DFT results

r²SCAN run on Ir2CrHf (space group No. 123) finished: 5d-projected local density of states at the Fermi level per eV per hafnium atom = 0.29, 3d-projected local density of states at the Fermi level per eV per chromium atom = 0.50, 5d-projected local density of states at the Fermi level per eV per iridium atom = 0.31
r2SCAN+rVV10 run on PaLiRbS3 (space group No. 63) finished: number of 4p electrons per rubidium atom in filled states = 6.0, mean energy of the filled rubidium 4p states measured from the valence band edge = -11.80 eV, number of 6d electrons per protactinium atom in filled states = 2.4, number of 5f electrons per protactinium atom in filled states = 1.8, mean energy of the filled protactinium 5f states measured from the valence band edge = -1.28 eV, number of 3p electrons per sulfur atom in filled states = 4.7
r2SCAN shifted to the HSE06 gap run on CaO2 (space group Cmcm) finished: long-wavelength refractive index = 1.66, optical dielectric constant = 2.76, refractive index at 589 nm = 1.68, long-wavelength birefringence = 0.161, 589 nm birefringence = 0.167, reciprocal dispersive power = 56 [expt.: CaO2 (tetragonal, I4/mmm): refractive index 1.895 (at 589 nm)]
r²SCAN run on Ni7Ca2 (space group No. 166) finished: electronic DOS at the Fermi energy = 0.71 per eV per atom
r2SCAN+U+rVV10 run on GaTiSnCl6 (space group C2) finished: number of 4s electrons per gallium atom in filled states = 1.9, mean energy of the filled gallium 4s states measured from the valence band edge = -3.39 eV, number of 4p electrons per gallium atom in filled states = 0.8, number of 3d electrons per titanium atom in filled states = 2.4, mean energy of the filled titanium 3d states measured from the valence band edge = -2.66 eV, number of 5s electrons per tin atom in filled states = 1.9
r²SCAN run on YCuZn (space group C2/m) finished: 4d-projected local density of states at the Fermi level per eV per yttrium atom = 0.93, 3d-projected local density of states at the Fermi level per eV per copper atom = 0.080, 3d-projected local density of states at the Fermi level per eV per zinc atom = 0.009
r²SCAN run on Zr10GeSb6 (space group No. 162) finished: C11 = 222 GPa, C12 = 85.8 GPa, C13 = 60.0 GPa, C33 = 229 GPa, C44 = 52.5 GPa, C15 = 12.3 GPa
r²SCAN run on K3RbAs2O5 (space group No. 8) finished: number of 4p electrons per arsenic atom in filled states = 1.9, mean energy of the filled arsenic 4p states measured from the valence band edge = -3.56 eV, number of 2p electrons per oxygen atom in filled states = 5.1, mean energy of the filled oxygen 2p states measured from the valence band edge = -2.41 eV
r²SCAN run on Ni3Mg2P (space group No. 166) finished: K0 = 144 GPa
r²SCAN run on Rh9TaSc2 (space group No. 123) finished: ⟨V_Bader⟩(Sc) = 9.3 Å^3, ⟨V_Bader⟩(Ta) = 11.9 Å^3, ⟨V_Bader⟩(Rh) = 16.2 Å^3
r²SCAN run on CrFeRh2 (space group I-4m2) finished: electronic DOS at the Fermi energy = 0.87 per eV per atom
r²SCAN run on CuYCa2 (space group No. 99) finished: cell volume per atom = 30.5 Å^3/atom
r2SCAN+U+rVV10 run on BaSr2MnCl8 (space group P2/m) finished: ⟨V_Bader⟩(Ba) = 27.5 Å^3, ⟨V_Bader⟩(Sr) = 19.1 Å^3, ⟨V_Bader⟩(Mn) = 11.7 Å^3, ⟨V_Bader⟩(Cl) = 34.5 Å^3
r²SCAN run on Y4GeAs2S (space group No. 10) finished: number of 4d electrons per yttrium atom in filled states = 1.9, number of 4s electrons per germanium atom in filled states = 1.4, band center ε_4s − EF of occupied Ge states = -7.86 eV, number of 4p electrons per germanium atom in filled states = 3.2, band center ε_4p − EF of occupied Ge states = -1.34 eV, number of 4s electrons per arsenic atom in filled states = 1.5
r2SCAN+U shifted to the HSE06 gap run on elpasolite CrNaK2F6 finished: long-wavelength refractive index = 1.45, optical dielectric constant = 2.09, refractive index at 589 nm = 1.45, reciprocal dispersive power = 87, direct absorption edge (α = 1 μm⁻¹) = 8.62 eV, calculated onset energy in excess of the band gap Eg = 2.72 eV
r²SCAN run on Al4GaAg2 (space group No. 166) finished: nearest-neighbour bond length d(Ga–Al) = 2.76 Å, nearest-neighbour bond length d(Ag–Al) = 2.77 Å